Compound	Symmetry	Case	Functional	Result
monoclinic MnSO3·3H2O (010) surface	-	outermost layer O (out of O2H), subsurface H, H, OH (out of O2H) and S	r2SCAN+U+rVV10	outer atoms move out from slab middle (O) -0.07 Å
CdSb-type zinc monoantimonide (100) surface	-	outermost layer Sb, subsurface Zn	r2SCAN	outer atoms move out from slab middle (Sb) 0.33 Å
Sc4GeTe4 (001) surface	C2/m	outermost layer Te, subsurface Sc	r2SCAN+rVV10	outer atoms move out from slab middle (Te) 0.05 Å
Tb2Ni2Sn (201) surface	P4/mbm	outermost layer Ni, subsurface Tb	r2SCAN	outer atoms move out from slab middle (Ni) -0.28 Å
BaSn5	P6/mmm	(11-20) surface, ending in BaSn5 over BaSn5	r2SCAN	outer atoms move out from slab middle (Ba) -0.25 Å
La3Ni (010) surface	Pnma	outermost layer La, subsurface LaNi	r2SCAN	outer atoms move out from slab middle (La) -0.15 Å
BaSrCa2S4	Imma	(110) surface, ending in BaSrCa2S4 over BaSrCa2S4	r2SCAN+rVV10	outer atoms move out from slab middle (Sr) -0.08 Å; outer atoms move out from slab middle (Ca) -0.16 Å; outer atoms move out from slab middle (Ba) 0.19 Å
Nb10Si6C (10-10) surface	P-31m	outermost layer 2 Si, subsurface 2 Nb	r2SCAN	outer atoms move out from slab middle (Si) -0.01 Å
stannite Cu2HgSnSe4	I-42m	(001) surface, ending in half a plane of Cu over 2 Se	r2SCAN	outer atoms move out from slab middle (Cu) -1.18 Å
SrPtSbO6 (0001) surface	P312	outermost layer a half-occupied layer of Sr, subsurface 3 O	r2SCAN	outer atoms move out from slab middle (Sr) -0.48 Å
MgBeSe2	I-42d	(101) surface, ending in half a plane of Se over Mg	r2SCAN	outer atoms move out from slab middle (Se) 0.18 Å
Ba2AgAu4Sb3 (112) surface	P-4m2	outermost layer AuSb, subsurface Ba2AgAu2Sb	r2SCAN+rVV10	outer atoms move out from slab middle (Sb) 0.28 Å; outer atoms move out from slab middle (Au) -0.51 Å